We ran r²SCAN on K5SiO5H (space group C2/m, no. 12) and found that its effective electron mass at 17° to the [10−1] direction is 0.50 m₀, its effective mass of electrons along the crystallographic b axis is 0.51 m₀ and its effective electron mass at 11° to the [101] direction is 0.57 m₀.